First-principles data

[r²SCAN] Ba3In2O6 [I4/mmm]: optical dielectric constant calculated with r2SCAN = 4.22
[r²SCAN+rVV10] Hg24Zn7MoSe32 [C2]: ΔEf = -0.33 eV per atom
[r²SCAN] Na7Sr8Mn8SnH48 [Cm]: density = 3.04 g/cm3, E_compound − E_competing phases = 13 meV atom⁻¹, cohesion energy = 2.59 eV per atom
[r²SCAN+U] SrCoRuO5 [C2/c]: highest magnetic moment on any atom = 2.75 μ_B, Js = 0.11 T, lowest energy among non-FM spin configurations, referenced to FM = -209 meV per magnetic atom